Computed values

compound & functional & remark & log10 of the reaction frequency per molecule (s⁻¹) in 100 Pa of co-reactant at 200 °C & log10 of the reaction frequency per molecule (s⁻¹) in 100 Pa of co-reactant at 300 °C & log10 of the reaction frequency per molecule (s⁻¹) in 100 Pa of co-reactant at 400 °C \\
\hline
gas-phase reaction MoCl4(PMe3)2 + H2 → MoHCl3(PMe3)2 + HCl & transition-state theory on r2SCAN-D4//PBE0-D3(BJ) & not checked against measurements; oxidative addition wasn't searched & -8.9 & -6.7 & -5.1 \\